Calculated properties

With r2SCAN+U, we obtain for Mn(SO4)2 [R3] an effective mass of electrons in the (001) plane of 11 mₑ and a c-axis electron effective mass of 7.6 mₑ.
Calculations on Ca2YMg9 [R-3m] with r²SCAN yield a shear modulus G of 22.6 GPa, an E of 56.2 GPa, a Poisson's ratio of 0.24, a density ρ of 2.03 g cm⁻³, a bulk modulus −V(∂P/∂V) of 36.5 GPa and a universal elastic anisotropy (AU) of 0.21.